Simulation summary

* glassy InGaZnO4, O atom (bonded to 1 In, 1 Ga and 2 Zn; 2.53 Å from the defect) at interstitial H (charge -1; as H on metal; nearest metals Zn at 1.7 Å, In at 1.9 Å, Zn at 2.4 Å, In at 3.1 Å and Ga at 3.5 Å): r²SCAN (remark: such values missed their lab check; a learned potential made the glass; usually not the lowest form at this charge) ¹⁷O quadrupolar coupling constant C_Q 2.98 MHz, quadrupole asymmetry parameter η 0.54
* Cu2Al3 (P-3m1), Cu on Al's site, the 1a Al site: r2SCAN + defect scattering theory (remark: not checked against measurements) orientationally averaged specific residual resistivity (dilute limit) 4.61 μΩ cm per at.%, residual resistivity increase per at.% of defects along [100], dilute limit 3.65 μΩ cm per at.%, c-axis residual resistivity per atomic percent in the dilute limit 6.53 μΩ cm per at.%
* gaseous ZrBr4: PBE0-D3(BJ) dipole moment 0.00 D, HOMO eigenvalue -8.85 eV, computed H-L gap 6.05 eV, E_ZPE 9.1 kJ/mol, standard molar entropy at 298 K 397 J/(mol K), harmonic wavenumber of the most intense infrared absorption 317 cm⁻¹
* reaction Ru(tmm)* → Ru(CH2C(CH)CH2)* + H* on Ru/Si-terminated CsCl-type RuSi(110), tmm: trimethylenemethane: rev-vdW-DF2 r(C···H) of the scissile bond in the transition structure 1.61 Å, magnitude of the TS imaginary frequency with the slab atoms held fixed 731 cm⁻¹, transition-state net Bader charge of the adsorbate -0.90 e, ZPE correction to E_a,fwd -0.15 eV
* adlayer of hfac on Ir(111), 1.61 nm² cell, hfac: hexafluoroacetylacetonate: rev-vdW-DF2 (remark: not checked against measurements; lies above a mixture of thinner and denser layers in rev-vdW-DF2) ⟨ΔE_f⟩ per adsorbate at 1.2 nm⁻² vs. H2O(g), CH4(g), HF(g), H2(g) 8.53 eV
* O2 adsorbed on the bare (111) facet of Cu, non-dissociative adsorption, θ = 1.14 nm⁻²: rev-vdW-DF2 (remark: the same calculation in r2SCAN+rVV10 missed its lab check) electronic adsorption energy ΔE_ads, exothermic negative -0.99 eV
* SiF4 on Cl-terminated Si0.5Ge0.5(100)-(2×1), with one Cl per dimer atom, non-dissociative adsorption, θ = 0.82 nm⁻²: rev-vdW-DF2//r2SCAN+rVV10 (remark: not checked against measurements; one random arrangement of the alloy) electronic adsorption energy ΔE_ads, exothermic negative -0.14 eV
* bulk solid phase of ZnF2 (P42/mnm), etch reaction ZnF2(s) + 2 CH3OH(g) → Zn(OCH3)2(g) + 2 HF(g): HSE06-D3(BJ)//r2SCAN+rVV10 (remark: only r2SCAN+rVV10 has a lab check's verdict) ΔE_overall per atom removed 3.35 eV
* beta-Si3N4 (P63/m), vacancy of N next to a vacancy of Si, on the N site with 3 Si neighbours at a mean 1.73 Å, net spin 2 μB at charge +1 and 1 μB at charge 0: r²SCAN (remark: such values missed their lab check) emission linewidth at 0 K for electron capture by the +1 charge state 0.50 eV
* gas-phase dissociative electron attachment e⁻ + MoOCl(OEt) → MoO(OEt)⁻ + Cl: CCSD(T)//ωB97X-D3(BJ) (remark: not checked against measurements; some of this molecule's thresholds have a large triples correction) thermodynamic threshold (T = 0 K) 3.27 eV
* amorphous indium gallium zinc oxide (In:Ga:Zn = 1:1:4 in atomic ratio) with interstitial hydrogen, 156-atom model no. 3: HISS (remark: a learned potential made the glass; not checked against measurements) energy below the CB edge at which the formation energies of the most stable +1 site and the most stable -1 site cross (hydride only for charge -1) -0.42 eV, thermodynamic (+1/-1) level measured downwards from the conduction band minimum, with the site optimized separately for each charge state -0.42 eV
* ZnTe (F-43m), Sn on Te's site, with the pure elements as reservoirs: rev-vdW-DF2 with HSE06 band edges (remark: not checked against measurements) energy of defect formation with the Fermi level at the gap centre 2.44 eV, most stable charge state with the Fermi level at midgap -1 e
* otherwise H-saturated Ge(001)(2×1), reaction Cl* + H* → HCl(g) (recombinative desorption) at the two atoms of one dimer (Ge-Cl and Ge-H), 2.56 nm² surface cell: rev-vdW-DF2//r2SCAN+rVV10 (remark: r2SCAN+rVV10 missed its lab check on barriers; a lower path may exist; no saddle was found) activation energy 1.72 eV
* bare TiC(100), reaction MoO2Cl2 → MoO2Cl* + Cl*, 1.21 nm² cell: r2SCAN+rVV10 (remark: the saddle may be that of another motion) d_TS(Mo–Cl) of the bond cleaved in the reaction 4.01 Å, lower bound on the imaginary frequency along the reaction coordinate at the transition state 65 cm⁻¹, zero-point correction to the TS energy referenced to the separated reactants 0.03 eV
* methylated amorphous SiO2 with 2.8 Si-CH3/nm² and 1.4 OH/nm² (model of SiOCH), (1-ethyl-1,4-cyclohexadiene)(ethylbenzene)ruthenium adsorbed on a full inhibitor layer of butylphosphonic acid (bound by BuPO3H2 + OH* → PC4H10O3* + H2O; 0.7 per nm²), 1.45 nm² surface unit cell, gas-phase pressure of 10 Pa: transition-state theory on r2SCAN+rVV10 (remark: not checked against measurements; one patch of a glass that a learned potential made; the slab may have a lower form; with estimated vibrations) log10 θ_mol,eq (fractional, non-reactive) at 250 °C -7.6
* o-HfO2 (Pca2₁, polar), (111) growth plane, -3% biaxial strain: LDA (remark: not checked against measurements) cell length a 5.114 Å, b-axis lattice parameter 4.925 Å, unit-cell dimension along the c axis 4.950 Å
* gaseous Re(OH)4⁺, singlet, cation of: tetrahydroxorhenium: B2GP-PLYP-D3(BJ)//ωB97X-D3(BJ) electronic energy difference (triplet minus singlet) 0.37 eV
* N_O in amorphous Ga-Zn oxide (Ga:Zn = 1:1), oxygen site, original nearest neighbors: Ga 1.83 Å, Zn 1.97 Å, Zn 2.07 Å, Zn 2.31 Å: DD-PBE0 (remark: a learned potential made the glass; not checked against measurements, and a related check on crystals missed; a single hole may be bound too weakly; one site in one model) (+1/0) CTL below the CBM 2.01 eV, (0/-1) CTL below the CBM 1.68 eV, (+1/0) CTL above the VBM 2.10 eV, (0/-1) CTL above the VBM 2.43 eV
* wz-AlN with a cation-site Nd concentration of 33.3%, fully relaxed Al32Nd16N48 supercell, one special quasi-random structure: GGA-PBEsol c-axis longitudinal acoustic velocity with piezoelectric stiffening 6.89 km s⁻¹
* hexagonal GaN, Ga_N, global-minimum configuration found for each charge state: HSE (remark: not checked against measurements) formation energy change ΔE_form at the VBM for defect charge +1 and a -1.5% hydrostatic change in cell volume 338 meV, formation energy change ΔE_form at the VBM for defect charge +1 and a +1.5% hydrostatic change in cell volume -332 meV, strain-induced shift in formation energy under -2% in-plane biaxial strain on (001), q = +1, E_F = E_VBM 713 meV, strain-induced shift in formation energy under +2% in-plane biaxial strain on (001), q = +1, E_F = E_VBM -583 meV, formation enthalpy change of the defect in charge state +1 with uniaxial loading along [100] to -1% strain, preferred orientation, Fermi energy at the valence-band edge 156 meV, formation enthalpy change of the defect in charge state +1 with uniaxial loading along [100] to +1% strain, preferred orientation, Fermi energy at the valence-band edge -89 meV
* gas-phase abstraction Pt(CH3)2(cod) + CH3 → Pt(cyclo[CH2CH2CHCHCH2CHCHCH])(CH3)2 + CH4, cod: 1,5-cyclooctadiene: transition-state theory with Eckart tunneling on ωB97M-V//ωB97X-D3(BJ) (remark: not checked against measurements) base-10 logarithm of the high-pressure-limit probability of reaction per collision at 100 °C -8.0, base-10 logarithm of the high-pressure-limit probability of reaction per collision at 200 °C -7.3, base-10 logarithm of the high-pressure-limit probability of reaction per collision at 300 °C -6.7, base-10 logarithm of the high-pressure-limit probability of reaction per collision at 400 °C -6.3
* amorphous In-Ga-Zn oxide (In:Ga:Zn = 3:1:2), Ga atom (bonded to 5 O; 3.82 Å from the defect) at an O vacancy (charge +2; the missing O was bonded to 3 In and 1 Zn; nearest metals In at 2.4 Å, In at 2.5 Å, In at 2.6 Å, Zn at 2.8 Å and In at 3.5 Å): LAK on r2SCAN geometries (remark: such values missed their lab check; a learned potential made the glass) NQCC C_Q for Ga-71 -13.4 MHz
* tetragonal HfO2 in P42/nmc with La at 6.25% and Ce at 3.12% of the cation sites and O vacancies at 1.56% of the O sites for charge neutrality, fully relaxed Hf29La2CeO63 supercell, one special quasi-random structure: r2SCAN+rVV10 (remark: the tetragonal cell is distorted, and is tetragonal only on average) average AIM (Bader) charge of La 2.15 e, average AIM (Bader) charge of Hf 2.73 e, average AIM (Bader) charge of Ce 2.42 e, average AIM (Bader) charge of O -1.36 e
* AuAl2 (Fm-3m), Cl trapped at a vacancy of Au, Cl next to 8 Al, including the vacancy's formation, Cl taken from Cl2 gas, removed Au referred to the pure element: r²SCAN (remark: not checked against measurements; it has a very soft mode at the vacancy, so its vibrations are rough) dissolution energy including zero-point vibrational energy 2.42 eV
* CNC(CH3)NC + O → CNC(CH2)NC + OH reaction with all species adsorbed on Co(0001): harmonic transition-state theory on RPBE//rev-vdW-DF2 lg(k_f/s⁻¹) at 200 °C, site-normalised, unit coverages -5.7, lg(k_f/s⁻¹) at 300 °C, site-normalised, unit coverages -2.7, lg(k_f/s⁻¹) at 400 °C, site-normalised, unit coverages -0.6, 300 °C reverse rate constant per site at unit coverages, log10(k/s⁻¹) 5.8
* an N vacancy in a stack of amorphous ZrO2 between TiN(001) electrodes with 5.2 more O per nm², in the electrode's outer plane at interface 1, at a site bonded to 5 Ti, 8.6×10¹³ per cm²: HSE (remark: one site in one model; the defect moves or rebonds away from this site; includes another atom's leaving its site; includes a wider rearrangement of the stack; not checked against measurements) ΔE_f at the gate-electrode Fermi level, N2 molecules as reference -1.32 eV
* Cu replacing Al at the (101)[010] STGB in θ-CuAl2, substituting on the most open Al site, one antisite atom per 0.92 nm²: r²SCAN (remark: not checked against measurements; a lower structure of the clean boundary exists) E_seg vs. substitutional solute in bulk CuAl2 (E_seg < 0: segregation favored) 0.15 eV
* V_Si on Si-terminated C40-TaSi2(10-11), lowest-energy surface reconstruction found within the (1×1) cell: RPBE + transition-state theory with r2SCAN vibrations (remark: the same calculation in r2SCAN missed its lab check on pure metals' adatoms; its lowest form is 2 × Si vacancy plus Si adatom; a lower path may exist) log10 of the defect diffusivity along [010] in cm²/s at 300 °C -11.0, log10 of the surface mass-transport diffusivity δD (cm³/s) at 100 °C along [010], stoichiometric crystal -30.7, log10 of the surface mass-transport diffusivity δD (cm³/s) at 300 °C along [010], stoichiometric crystal -23.4, log10 of the surface mass-transport diffusivity δD (cm³/s) at 400 °C along [010], stoichiometric crystal -21.4
* interstitial H near the interface of h-BN on monolayer MoS2, 0.5 Å into the h-BN from interface 1, bonded to 1 N at charge +1, bonded to 1 S at charge -1, Fermi level at the VBM of monolayer MoS2, against H2 molecules: HSE06+D3(BJ) (remark: one site in one model; not converged with the cell's size; not checked against measurements) E^f (q = +1) -0.73 eV, E^f (q = -1) 3.41 eV
* wz-Al0.67Sc0.33N with a cation-site Y concentration of 8.33%, (0001) thin film under -1% biaxial strain, one quasirandom Al28Sc16Y4N48 supercell: r2SCAN+rVV10 mean Born effective charge of N, ⊥ c -2.83 e, average Born effective charge of N, ∥ c -2.95 e
* atomic chlorine on the bare NiAl(110) surface, adsorbate surface density 1.08 × 10¹⁸ m⁻²: r2SCAN+rVV10 surface distortion energy 0.15 eV, interaction energy between the distorted adsorbate and distorted surface -3.56 eV, E_c^nl contribution to E_ads -0.15 eV, zero-point energy change upon adsorption (ΔZPE) 0.03 eV, top harmonic vibrational wavenumber of the adsorbate 375 cm⁻¹
* GaH(OH2)⁺ + H + 2e⁻ channel in electron ionization of gaseous GaH2(OH2): r2SCAN-D4//ωB97X-D3(BJ) (remark: not checked against measurements) thermodynamic threshold (T = 0 K) 9.19 eV